Calculated properties

Calculations on the band of the rock of CH3 bonded to Si (mixed with the antisymmetric Si-C stretch of CH3 bonded to Si; the 3rd highest in wavenumber of 3 such; 3 modes per cell) at the reacting site after the step SiMe3Cl → SiMe3* + Cl* on bare Si(100), with buckled dimers (p(2×2)) (1.2 nm² cell) with r²SCAN+rVV10 (remark: not checked against measurements; this method's intensities are noisy on Si and Ge, and weak ones by twofold or more; the product may have lower forms) yield an IR intensity per cell with the field normal to the surface of 0.7 km/mol.
With GGA-PBEsol, we obtain for the band of the O-H stretch of hydrogen-bonded OH bonded to Si (the lower in wavenumber of 2 such; one mode per cell) at the reacting site after the step O-SiHCl2* + H2O → O-SiHCl(OH)* + HCl (earlier: SiHCl3 binds at O-H and loses Cl as HCl) on a-SiO<sub>2</sub> with 4.1 surface OH sites per nm² (1.5 nm² cell) (remark: not checked against measurements; one small patch, and a learned potential made the glass; the product may have lower forms; rough, from few k-points) a sum of the two in-plane components of the infrared intensity per cell of 2800 km/mol.